Simulation summary

| crystal | space group | system | method | remark | result |
|---|---|---|---|---|---|
| tetragonal HfTa$_{2}$SiB$_{2}$O$_{12}$ | I4$_{1}$md, no. 109 | - | HSE06 | - | formation energy -2.90 eV atom⁻¹ |
| Sr2HfS4 | I-42d | (101) surface | r2SCAN+rVV10 | perhaps lowered by a distortion | surface energy σ 0.49 J/m2 |
| orthorhombic Cu$_{4}$ZnO$_{3}$ | Pmmm, no. 47 | - | r2SCAN | - | mean atomic volume 11.2 Å3/atom |
| hexagonal Y$_{7}$Si$_{3}$ | P6$_{3}$mc, no. 186 | - | the learned potential PET-MAD, at its own relaxed structure and not DFT's | - | MLIP-relaxed volume 26.89 Å3/atom; ML-potential energy of formation for structures optimised with the same potential -0.626 eV atom⁻¹; ML-potential decomposition energy (negative if stable, all structures relaxed with the same potential) 13 meV/atom |
| triclinic NbGe$_{5}$ | P-1, no. 2 | - | r2SCAN | - | mass density 6.36 g/cm³; energy relative to competing phases 104 meV/atom; cohesion energy 4.37 eV atom⁻¹; N(E$_{F}$) 0.17 per eV per atom |
| tetragonal SrScO | P4/nmm, no. 129 | - | r2SCAN | - | mean atomic volume 28.0 Å3/atom |
| orthorhombic SmGdCrNiSi$_{4}$ | Pmmn, no. 59 | - | r2SCAN | - | mass density 6.34 g/cm³; energy relative to competing phases 37 meV/atom; N(E$_{F}$) 0.33 per eV per atom |
| monoclinic Ga$_{2}$IrO$_{5}$ | C2/c, no. 15 | - | r2SCAN+rVV10 | - | magnetic moment per atom 0.00 μB/atom |
| Be4SiO3N2 | Cmc21 | - | r2SCAN | - | bulk modulus 227 GPa |
| tetragonal Li$_{4}$MgTiGa$_{2}$ | P-4m2, no. 115 | - | PBEsol | - | shear modulus 32 GPa; Young's modulus E 77 GPa |
| rhombohedral Sn$_{3}$Sb$_{2}$ | R-3m, no. 166 | - | r2SCAN+rVV10 | - | mass density 6.88 g/cm³; cohesion energy 3.19 eV atom⁻¹; N(E$_{F}$) 0.373 per eV per atom |
| tetragonal HfGe$_{2}$N$_{4}$ | P4$_{1}$22, no. 91 | - | r2SCAN | - | formation energy -0.52 eV atom⁻¹ |